{"compound": "CdI3", "space_group": "C2", "method": "rev-vdW-DF2", "hole mass (harmonic mean over directions) [m_e]": 1.451, "median energy of the optical transitions [eV]": 4.481}
{"compound": "K3Cl2Br", "space_group": "P-3m1", "method": "PBEsol", "remark": "doubtful", "hole mass (harmonic mean over directions) [m_e]": 1.943}
{"compound": "Cs2InBiI6", "space_group": "R3", "system": "+2.25% shear strain between [1-100] and [0001]", "method": "PBEsol", "remark": "doubtful: the cells may differ in a second way, such as a distortion that only some of them made, so their differences needn't come from the stated change", "hole mass (harmonic mean over directions) [m_e]": 0.063, "energy relative to the unstrained cell [meV/atom]": -1.167, "shear stress [GPa]": -0.050}
{"compound": "nickelous oxide (NiO)", "space_group": "R-3m", "system": "+1.5% uniaxial strain along [1-100], other dimensions held", "method": "PBEsol+SOC", "remark": "doubtful", "hole mass (harmonic mean over directions) [m_e]": 0.902, "expt.": "unstrained NiO (rocksalt, Fm-3m): hole mass 6 m_e"}
{"compound": "NaYSSe", "space_group": "R3m", "method": "mBJ", "hole mass (harmonic mean over directions) [m_e]": 0.733, "median energy of the optical transitions [eV]": 6.468}
{"compound": "SrAuTeF", "space_group": "P4/nmm", "method": "mBEEF", "hole mass (harmonic mean over directions) [m_e]": 0.447}
{"compound": "tungsten(IV) telluride (WTe2)", "space_group": "P-6m2", "system": "-0.5% biaxial strain in the (0001) plane", "method": "TASK", "hole mass (harmonic mean over directions) [m_e]": 0.571}
{"compound": "Na4SrTe2F2", "space_group": "P4/mmm", "method": "optB88-vdW", "hole mass (harmonic mean over directions) [m_e]": 1.014}
{"compound": "ordered In0.75Ga0.25Se0.75S0.25", "space_group": "Cm", "system": "-2% biaxial strain in the (100) plane", "method": "r2SCAN+D3(BJ)", "hole mass (harmonic mean over directions) [m_e]": 0.329, "energy relative to the unstrained cell [meV/atom]": 7.098, "mean in-plane stress, positive in tension [GPa]": -2.081}
{"compound": "CsRbAg6Te4", "space_group": "C2/m", "system": "-0.8% uniaxial strain along [001]", "method": "r2SCAN", "remark": "doubtful: the result may have an error that comes from the set-up or the analysis", "hole mass (harmonic mean over directions) [m_e]": 0.549}
{"compound": "In4SiS4", "space_group": "Cc", "system": "+2% uniaxial strain along [010], other dimensions held", "method": "PBEsol", "hole mass (harmonic mean over directions) [m_e]": 0.296, "energy relative to the unstrained cell [meV/atom]": 1.121, "uniaxial stress, positive in tension [GPa]": 0.791}
{"compound": "Al6SbAs5", "space_group": "R3", "method": "HLE17", "hole mass (harmonic mean over directions) [m_e]": 0.332}
{"compound": "KAlSe2", "space_group": "I-42d", "method": "PBEsol", "hole mass (harmonic mean over directions) [m_e]": 0.659, "elastic constant C11 [GPa]": 67.60, "elastic constant C12 [GPa]": 23.26, "elastic constant C13 [GPa]": 19.52, "elastic constant C33 [GPa]": 22.71}
{"compound": "zircon-type hafnium(IV) silicate", "method": "GAM", "hole mass (harmonic mean over directions) [m_e]": 2.500}
{"compound": "W3Se2Te4", "space_group": "P3m1", "system": "+1.6% uniaxial strain along [1-100]", "method": "rev-vdW-DF2", "hole mass (harmonic mean over directions) [m_e]": 0.651, "energy relative to the unstrained cell [meV/atom]": 2.634, "uniaxial stress, positive in tension [GPa]": 2.163}
{"compound": "C11H20N2S3", "space_group": "P1", "method": "optPBE-vdW", "remark": "doubtful", "hole mass (harmonic mean over directions) [m_e]": 5.856}
{"compound": "ordered AlP0.125As0.625Sb0.25", "space_group": "R3m", "method": "r2SCAN", "hole mass (harmonic mean over directions) [m_e]": 0.296}
{"compound": "Ag2SbOF5", "space_group": "Imm2", "method": "PBEsol", "remark": "doubtful", "hole mass (harmonic mean over directions) [m_e]": 8.448}
{"compound": "ordered Mg1.5Zn0.5SnO3", "space_group": "P4mm", "system": "at 4.5 GPa", "method": "r2SCAN+D3(BJ)", "remark": "doubtful", "hole mass (harmonic mean over directions) [m_e]": 1.656}
{"compound": "ordered OsSbTe0.5S0.5", "space_group": "P-1", "method": "BLYP", "hole mass (harmonic mean over directions) [m_e]": 0.693}
{"compound": "C9H11ClN2O", "space_group": "P-1", "method": "HSE06+D3", "remark": "doubtful", "hole mass (harmonic mean over directions) [m_e]": 1.872}
{"compound": "Cd2Pb2SSe3", "space_group": "P3m1", "method": "vdW-DF-C09", "hole mass (harmonic mean over directions) [m_e]": 0.655}
{"compound": "RbKLu2P2O", "space_group": "I4mm", "method": "r2SCAN", "hole mass (harmonic mean over directions) [m_e]": 1.106}
{"compound": "pavonite (AgBi3S5)", "method": "r2SCAN", "hole mass (harmonic mean over directions) [m_e]": 0.832}